Task: estimate the DFT-r2SCAN result for SrZnBiH [P6₃mc].
Answer: density 6.57 g/cm3 and crystal binding energy relative to isolated atoms 2.60 eV per atom

Task: estimate the DFT-PBE result for TiIrSn [F4̄3m].
Answer: density 9.97 g/cm3, energy relative to competing phases 11 meV per atom, crystal binding energy relative to isolated atoms 5.82 eV per atom and N(E_F) 1.83 per eV per atom

Task: estimate the DFT-r2SCAN result for NaFeCuAs₂ [I4̄m2].
Answer: density 5.25 g/cm3, crystal binding energy relative to isolated atoms 3.34 eV per atom and N(E_F) 0.353 per eV per atom

Task: estimate the DFT-r2SCAN result for PmAu₅Zn [P4₂/mmc].
Answer: density 14.83 g/cm3 and N(E_F) 0.363 per eV per atom

Q: What does DFT-PBE give for NiAl2 [I4/mcm]?
A: The density is 4.45 g/cm3, the energy relative to competing phases is 56 meV per atom, the crystal binding energy relative to isolated atoms is 4.34 eV per atom and the N(E_F) is 0.43 per eV per atom.

Q: What does DFT-r2SCAN give for RbCr₃O₆ [C2/m]?
A: The density is 4.64 g/cm3, the energy relative to competing phases is 61 meV per atom, the crystal binding energy relative to isolated atoms is 5.06 eV per atom and the N(E_F) is 0.32 per eV per atom.

Task: estimate the DFT-r2SCAN result for Ni10H [P4/m].
Answer: density 9.10 g/cm3, energy relative to competing phases 22 meV per atom, crystal binding energy relative to isolated atoms 4.42 eV per atom and N(E_F) 1.24 per eV per atom

Task: estimate the DFT-r2SCAN result for MnCo₄Al [Cmmm].
Answer: density 7.55 g/cm3, crystal binding energy relative to isolated atoms 4.53 eV per atom and N(E_F) 0.466 per eV per atom

Task: estimate the DFT-r2SCAN result for K₂BeS₂ [P2₁/c].
Answer: density 1.91 g/cm3, energy relative to competing phases 16 meV per atom and crystal binding energy relative to isolated atoms 3.60 eV per atom

Q: What does optB86b-vdW give for PaTi2 [R-3m]?
A: The density is 9.10 g/cm3, the energy relative to competing phases is 167 meV per atom and the N(E_F) is 1.50 per eV per atom.

Task: estimate the DFT-r2SCAN result for LiIrIn4 [Cmme].
Answer: density 8.41 g/cm3, crystal binding energy relative to isolated atoms 3.26 eV per atom and N(E_F) 0.29 per eV per atom

Task: estimate the DFT-r2SCAN result for Sc₂Ni₃Si [P6₃/mmc].
Answer: density 5.98 g/cm3, energy relative to competing phases -37 meV per atom, crystal binding energy relative to isolated atoms 5.18 eV per atom and N(E_F) 0.45 per eV per atom